DFT results

According to DFT-PBEsol, Y2CuZnAs2O2 (P-4m2) (+2.4% biaxial strain in the (110) plane) has an electronic density of states near the Fermi level (within about 0.2 eV) of 0.182 states/eV per atom, a strain energy Es of 8.661 meV/atom and a mean in-plane stress σ∥ (positive = tensile) of 3.401 GPa. At the r2SCAN+rVV10 level, W2Si (P-3m1) shows an electronic density of states near the Fermi level (within about 0.2 eV) of 0.588 states/eV per atom and an average Fermi velocity of 6.546 10⁵ m/s. At the BLYP level, Co1 Pt1 Si4 (P4/mmm) (P = 9 GPa) shows an electronic density of states near the Fermi level (within about 0.2 eV) of 0.224 states/eV per atom. At the optB88-vdW level, half-Heusler MgPtSb shows an electronic density of states near the Fermi level (within about 0.2 eV) of 0.415 states/eV per atom, an average Fermi velocity of 8.021 10⁵ m/s, a direction-averaged Drude plasma frequency of 6.108 eV and a (ρλ)_avg over directions of 11.59 10⁻¹⁶ Ω m².